Computed values

When RbKNaSb in F-43m is calculated with GGA-PBEsol, the C44 is 8.94 GPa, the VRH Poisson's ratio is 0.287, the longitudinal wave velocity of the polycrystalline aggregate is 2.872 km/s, the polycrystalline transverse sound velocity is 1.571 km/s and the Debye temperature Θ_D from the average sound velocity is 161.5 K.